Simulation summary

At the r2SCAN on HSE06 geometries level, H at an interstitial site adjacent to Ca incorporated on the Hf sublattice in monoclinic hafnium dioxide (charge 0, spin 1/2, about C1 symmetry, nucleus: Hf with 7 O at 2.04 to 2.24 Å, 3.45 Å from the atom with the most spin, mean of 2 alike) (remark: this charge is never the stable one; the isotropic part lacks core polarization) shows an isotropic ¹⁷⁷Hf hyperfine coupling a of -9.01 MHz and an axial ¹⁷⁷Hf hyperfine coupling b (A∥ = a + 2b) of 0.38 MHz.